BiAl2S4 in P4/nnc
functional: r2SCAN
formation energy from the elements: -1.0 eV per atom

CoRuTe$_4$ in P2$_1$/c, H$_\text{i}$
functional: r2SCAN
E$_b$ of one added H atom: -0.62 eV
volume change on inserting one H atom: 6.8 Å3
ΔM$_{tot}$ of the cell on adding one H atom: 0.98 Bohr magnetons

Fe$_2$Pt$_3$Al in C2/m
functional: r2SCAN
net spin moment: 1.2 Bohr magnetons per atom

TlScHfSe$_4$(102) surface in Pnma
functional: r2SCAN
E$_{surf}$: 0.4 J/m2

Mg$_2$CdBeS$_4$ in Pmn2$_1$, Ag$_\text{Cd}$
functional: the study of a defect (r2SCAN+rVV10, along one configuration coordinate)
room-temperature spectral width of the acceptor emission: 0.36 eV
Huang-Rhys factor of the defect: 7.7

K2Ba2Zr2Nb10O17F2 in I4/mmm
functional: r2SCAN
ρ$_{calc}$: 6.07 g cm⁻³
cohesive energy: 6.53 eV per atom
density of states at the Fermi energy: 0.19 per eV per atom

HfGe$_4$O$_{10}$ in Pbcn
functional: G0W0@r2SCAN (with r2SCAN's spin-orbit coupling added)
theoretical spin-orbit-corrected G0W0 minimum direct gap: 5.65 eV
lowest direct bandgap relative to the fundamental bandgap (one-shot GW with spin-orbit interaction): 0.00 eV

ScHf$_2$Ge$_4$VSe$_{12}$ in Pm
functional: r2SCAN+rVV10
ρ$_{calc}$: 5.61 g cm⁻³
decomposition energy (negative if stable): 58 meV/atom
cohesive energy: 4.46 eV per atom
density of states at the Fermi energy: 0.17 per eV per atom

Hf$_2$Nb$_3$Al$_2$Si$_2$ in Pnma
functional: r2SCAN
bulk modulus B$_0$: 162 GPa

CoFe5N6 in C2, (100) surface
functional: r2SCAN
E$_{surf}$: 1.6 J/m2

Mg$_8$TiHg$_7$ in I4/mmm
functional: r2SCAN
elastic shear modulus: 25 GPa
Young's modulus: 65 GPa

OsIrAl3 in I4mm
functional: r2SCAN
remark: the magnetic order is undecided
net spin moment: 0.0 Bohr magnetons per atom

CaPd$_6$Ag in P4/mmm
functional: BEEF-vdW
ρ$_{calc}$: 9.47 g cm⁻³
density of states at the Fermi energy: 1.19 per eV per atom

SrTa2O6 in Pbcn
functional: r2SCAN
net spin moment: 0.0 Bohr magnetons per atom

Li$_2$Y$_2$Zr$_5$N$_8$(0001) surface in P$\bar{3}$m1
functional: r2SCAN
workfunction: 1.6 eV

CsInO$_2$(100) surface in I$\bar{4}$2d
functional: r2SCAN
E$_{surf}$: 0.8 J/m2

VO(AsO4) in Pnma
functional: r2SCAN+rVV10
formation energy from the elements: -1.9 eV per atom

Mn$_2$Rh$_3$Bi in P4/nmm
functional: r2SCAN
average volume per atom: 16 Å³ per atom

Lu$_2$OCl$_4$ in Pnna
functional: r2SCAN
net spin moment: 0.0 Bohr magnetons per atom

CaBiReO$_6$ in P$\bar{4}$2$_1$m
functional: r2SCAN
net spin moment: 0.0 Bohr magnetons per atom

ordered HfPtSn$_{0.5}$Ge$_{0.5}$ in I$\bar{4}$2d
functional: HSE06
theoretical E$_g$: 1.3 eV

HfMoC2 in P63/mmc, (10-10) surface
functional: r2SCAN
E$_{surf}$: 2.9 J/m2

K$_5$PS(10$\bar{1}$1) surface in P6$_3$/mmc
functional: r2SCAN+rVV10
remark: perhaps lowered by a distortion
E$_{surf}$: 0.3 J/m2

Be3Al2C3 in Cm, (40-1) surface
functional: r2SCAN
E$_{surf}$: 1.4 J/m2